Computed values

Within DFT-r2SCAN, Si diffusion along the Σ19 (331)[1-10] symmetric tilt grain boundary in fcc Al (remark: this method missed its lab check) is found to have a segregation energy from its most stable site in bulk Al (negative if bound) of -0.34 eV.